First-principles data

DFT-LDA run on rocksalt ScSb (001), 11.5 Å film finished: surface formation energy = 0.72 J m⁻²
MACE-MPA-0 (machine-learned potential) run on MgZnSe2 (P3m1), (11-20) surface, 4.1 Å film finished: surface formation energy = 0.29 J m⁻²
MACE-MPA-0 (machine-learned potential) run on monoclinic Ni2PdCo (010) (C2/m, monoclinic), 5.2 Å film finished: surface formation energy = 2.02 J m⁻²
DFT-LDA run on hexagonal Ti2NCl (11-20) (P-6m2, hexagonal), 6.0 Å film (remark: doubtful: it includes the strain energy of another functional's geometry) finished: surface formation energy = 1.49 J m⁻²
MACE-MPA-0 (machine-learned potential) run on monoclinic ScYN2 (010) (C2/m, monoclinic), 6.7 Å film finished: surface formation energy = 1.95 J m⁻²
PET-OMat-S (machine-learned potential) run on HP3-SiS2 (110), 11.4 Å film finished: surface formation energy = 0.56 J m⁻²
DFT (PBE) run on hexagonal ReTiSi (10-10) (P-62m, hexagonal), 7.8 Å film (remark: doubtful: it includes the strain energy of another functional's geometry) finished: surface formation energy = 2.88 J m⁻²
DFT (PBE) run on monoclinic LuLaO3 (010) (P2_1/m, monoclinic), 7.5 Å film finished: surface formation energy = 0.94 J m⁻²
DFT-LDA run on GaP (110), 15.6 Å film finished: surface formation energy = 1.01 J m⁻² [measured: surface energy 0.94 J/m² ((110) face, fracture energy, fracture experiments)]
DFT (PBE) run on cubic AuPd (110) (Pm-3m, cubic), 13.7 Å film finished: surface formation energy = 1.15 J m⁻²
r2SCAN meta-GGA run on rutile GeO2 (110), 15.9 Å film (remark: doubtful: it includes the strain energy of another functional's geometry) finished: surface formation energy = 1.18 J m⁻²
SevenNet-0 (machine-learned potential) run on orthorhombic CoRh (100) (Pmmn, orthorhombic), 6.5 Å film finished: surface formation energy = 2.16 J m⁻²
DFT (PBE) run on tetragonal SiTe2 (110) (I-42d, tetragonal), 11.1 Å film (remark: doubtful: it includes the strain energy of another functional's geometry) finished: surface formation energy = 0.37 J m⁻²
DFT (PBEsol) run on trigonal ordered CuIn0.5Al0.5O2 (10-10) (P-3m1, trigonal), 5.3 Å film finished: surface formation energy = 0.67 J m⁻²
r2SCAN+rVV10 run on orthorhombic NiPtSi2 (100) (Pmn2_1, orthorhombic), 3.5 Å film (remark: doubtful: it includes the strain energy of another functional's geometry) finished: surface formation energy = 1.92 J m⁻²
DFT (PBE) run on α-cristobalite SiO2 (001) (P4_32_12, tetragonal), 8.8 Å film (remark: doubtful: it includes the strain energy of another functional's geometry) finished: surface formation energy = 1.91 J m⁻² [measured: SiO2 (phase not stated): mean surface energy 0.2577 J/m² (powder, filler surface in air, sum of dispersion and polar components, gravimetric wetting measurement)]
optB88-vdW run on orthorhombic Pt2Mo (001) (Immm, orthorhombic), 8.3 Å film (remark: doubtful: it includes the strain energy of another functional's geometry) finished: surface formation energy = 2.49 J m⁻²
DFT (PBEsol) run on PtPdGeSi (Pmn21), (100) surface, 5.4 Å film (remark: doubtful: it includes the strain energy of another functional's geometry) finished: surface formation energy = 1.55 J m⁻²
EAM (force field) run on trigonal CuAu2 (0001) (P-3m1, trigonal), 6.6 Å film finished: surface formation energy = 1.01 J m⁻²
vdW-DF-cx run on B2 RuHf (110), 11.3 Å film finished: surface formation energy = 2.82 J m⁻²
DFT (PBEsol) run on trigonal Zr2HfCN2 (10-10) (P-3m1, trigonal), 5.6 Å film finished: surface formation energy = 3.00 J m⁻²
DFT (PBE) run on scheelite-type WPbO4 (001) (I4_1/a, tetragonal), 12.2 Å film finished: surface formation energy = 0.23 J m⁻²
EAM (force field) run on Cu (Fm-3m), (111) surface, 12.3 Å film finished: surface formation energy = 1.24 J m⁻² [measured: Cu (Fm-3m): mean surface energy 1.72 J/m² (solid at melting point)]
DFT (PBE) run on rhombohedral CrNaSe2 (11-20) (R-3m, rhombohedral), 5.7 Å film finished: surface formation energy = 0.65 J m⁻²